Computed values

Crystal  Case  Theory  Remark  Result
wurtzite GaN with B on 16.7% of the cation sites  (0001) film at 0% biaxial strain, one quasi-random Ga40B8N48 cell  PBEsol  not checked against measurements  piezoelectrically stiffened longitudinal sound velocity along the c axis 7.72 km s⁻¹
gas-phase dissociative electron attachment e⁻ + AlHMeCl → AlHCl⁻ + CH3  -  CCSD(T)//ωB97X-D3(BJ)  not checked against measurements  thermochemical reaction threshold ΔE(0 K) 1.91 eV
ligand dissociation step on Ru(0001) (SiH₂OC(CF₃)(CHC(CF₃)(O))* → hfac* + SiH₂*)  hfac: hexafluoroacetylacetonate  optB88-vdW//rev-vdW-DF2  not checked against measurements  ΔE of reaction with adsorbates at infinite separation -0.04 eV
gaseous Si(OEt)2  name: diethoxosilicon  CCSD(T)//ωB97X-D3(BJ)  not checked against measurements; more diffuse functions might bind the anion more; the ion is at best metastable  EA (adiabatic) -0.22 eV; E(neutral) − E(anion) at the anion's equilibrium geometry 0.10 eV